Be2GeO4 (R-3, rhombohedral) by r2SCAN → r2SCAN full-QHA average linear CTE at room temperature 3.0 ppm/°C, fraction of the positive contribution to thermal expansion canceled by modes with negative Grüneisen parameters at room temperature (r2SCAN) 9 %
YReCo (Imma, orthorhombic) by r2SCAN → r2SCAN full-QHA average linear CTE at room temperature 8.6 ppm/°C, fraction of the positive contribution to thermal expansion canceled by modes with negative Grüneisen parameters at room temperature (r2SCAN) 0.00 %, thermal mismatch stress per kelvin on silicon (r2SCAN thermal expansion) 1.25 MPa/K
cubic RuTe2 by r2SCAN → r2SCAN full-QHA average linear CTE at room temperature 8.1 ppm/°C, fraction of the positive contribution to thermal expansion canceled by modes with negative Grüneisen parameters at room temperature (r2SCAN) 0.00 %
HfGeO4 (I4_1/amd, tetragonal) by r2SCAN → r2SCAN full-QHA average linear CTE at room temperature 2.8 ppm/°C, fraction of the positive contribution to thermal expansion canceled by modes with negative Grüneisen parameters at room temperature (r2SCAN) 20 %
TiVO3 (R3c) by r2SCAN → r2SCAN full-QHA average linear CTE at room temperature 6.5 ppm/°C, fraction of the positive contribution to thermal expansion canceled by modes with negative Grüneisen parameters at room temperature (r2SCAN) 0.00 %, r2SCAN lattice thermal conductivity to linear CTE ratio κL/α at room temperature 2.57 MW/m
Nb4NiGe (I422, tetragonal) by r2SCAN → r2SCAN full-QHA average linear CTE at room temperature 7.0 ppm/°C, fraction of the positive contribution to thermal expansion canceled by modes with negative Grüneisen parameters at room temperature (r2SCAN) 0.00 %, mean linear CTE (300–1000 K) mismatch with 8 × 10⁻⁶/K (r2SCAN) 0.8 ppm/°C
vaterite-type TbBO3 (C2/c, monoclinic) by r2SCAN → r2SCAN full-QHA average linear CTE at room temperature 6.8 ppm/°C, fraction of the positive contribution to thermal expansion canceled by modes with negative Grüneisen parameters at room temperature (r2SCAN) 0.00 %, r²SCAN coefficient of thermal expansion along the direction of lowest expansion at room temperature 3.3 ppm/°C, highest linear thermal expansivity over all directions at room temperature from r2SCAN 8.3 ppm/°C, lowest axial thermal expansion coefficient α_min at room temperature from r²SCAN 3.3 ppm/°C
LaAlTeO6 (P312, trigonal) by r2SCAN → r2SCAN full-QHA average linear CTE at room temperature 4.2 ppm/°C, fraction of the positive contribution to thermal expansion canceled by modes with negative Grüneisen parameters at room temperature (r2SCAN) 9 %, r2SCAN lattice thermal conductivity to linear CTE ratio κL/α at room temperature 2.00 MW/m
chalcopyrite-type BeSiP2 by r2SCAN → r2SCAN full-QHA average linear CTE at room temperature 4.5 ppm/°C, fraction of the positive contribution to thermal expansion canceled by modes with negative Grüneisen parameters at room temperature (r2SCAN) 4 %, r²SCAN coefficient of thermal expansion along the direction of lowest expansion at room temperature 4.0 ppm/°C, highest linear thermal expansivity over all directions at room temperature from r2SCAN 4.7 ppm/°C
Zn2SiO4 (I-42d) by r2SCAN → r2SCAN full-QHA average linear CTE at room temperature 2.3 ppm/°C, fraction of the positive contribution to thermal expansion canceled by modes with negative Grüneisen parameters at room temperature (r2SCAN) 38 %, r2SCAN lattice thermal conductivity to linear CTE ratio κL/α at room temperature 4.64 MW/m [lab value: Zn2SiO4 (willemite, R-3): linear thermal expansion coefficient 3 10⁻⁶/K]
PaCoC2 (P4/nmm, tetragonal) by r2SCAN → r2SCAN full-QHA average linear CTE at room temperature 7.6 ppm/°C, fraction of the positive contribution to thermal expansion canceled by modes with negative Grüneisen parameters at room temperature (r2SCAN) 0.00 %
Cu3Ge (P6_3/mmc, hexagonal) by r2SCAN → r2SCAN full-QHA average linear CTE at room temperature 21.8 ppm/°C, fraction of the positive contribution to thermal expansion canceled by modes with negative Grüneisen parameters at room temperature (r2SCAN) 0.00 %